[HISS] tetragonal AgCu5 intermetallic (P4/mmm, no. 123), at 5 GPa: calculated band gap = 0.00 eV
[HSE] orthorhombic CuAsS (Pmn21, no. 31): calculated band gap = 0.00 eV
[mBJ] spinel ZnGa2O4 (Fd-3m, no. 227): calculated band gap = 4.64 eV
[HSE] CsAuSe3 (C2/c): calculated band gap = 1.93 eV